Formula, Symmetry, Functional, Result
As4HgIn4Se, "R3m, rhombohedral", r2SCAN+rVV10, average atomic basin volume of mercury from Bader analysis 27.8 Å³; average atomic basin volume of indium from Bader analysis 23.4 Å³; average atomic basin volume of arsenic from Bader analysis 32.5 Å³; average atomic basin volume of selenium from Bader analysis 32.0 Å³
sodium neptunium chloride Na2NpCl5, "Cmcm, orthorhombic", r2SCAN+rVV10, spontaneous magnetization 0.19 T
AlO4P, "P21, monoclinic", DFT (r2SCAN), Al 3p electron count per atom (filled states) 0.7; Al 3p-band center vs. VBM (occupied states) -4.39 eV; P 3p electron count per atom (filled states) 1.1; P 3p-band center vs. VBM (occupied states) -5.21 eV; O 2p electron count per atom (filled states) 5.1; O 2p-band center vs. VBM (occupied states) -2.70 eV
RbNaIrCl6, P312, r2SCAN+rVV10, shortest Ir–Cl bond length 2.33 Å; shortest Na–Cl bond length 2.75 Å; shortest Rb–Cl bond length 3.22 Å
C6H14AgClN2O4, "P21/m, monoclinic", r2SCAN + spin-orbit coupling, spin splitting ΔEVB 0.00 meV; valence-band spin-splitting strength αv 0.00 eV Å; conduction-band spin splitting 0.00 meV; SOC-induced spin-splitting parameter α (conduction band) 0.00 eV Å
La3ScO6, R-3, DFT (r2SCAN), second-order elastic constant C15 7.3 GPa
Mg2MnPt9 intermetallic, "P4/mmm, tetragonal", DFT (r2SCAN), Mn 3d electron count per atom (filled states) 5.5; band center ε_3d − EF of occupied Mn states -2.92 eV; Pt 5d electron count per atom (filled states) 9.0; band center ε_5d − EF of occupied Pt states -3.40 eV
Cs2MgZnF6, R-3m, hybrid DFT (HSE06), theoretical minimum direct energy gap 7.73 eV; theoretical band gap with SOC 7.67 eV
magnesium zirconium tungsten oxide MgZrWO6, "P42nm, tetragonal", DFT (r2SCAN), Zr NQCC (absolute value) 22.7 MHz; frequency of the uppermost Zr NQR line 6.73 MHz; principal component of the electric field gradient at the tungsten site -10.8 ×10²¹ V/m²; electric field gradient asymmetry η at the tungsten nucleus 0.47
Ba2SmRuO6, Fm-3m, DFT (r2SCAN), total magnetic moment μ_tot excluding 4f electrons 0.00 μB per formula unit
La3BiO4Se3, Amm2, DFT (r2SCAN), formation energy per atom -2.56 eV per atom
BaCa4Pd5, P4/mmm, DFT (r2SCAN), mean imaginary dielectric constant ε₂ due to interband transitions at wavelengths of 800 to 2500 nm 39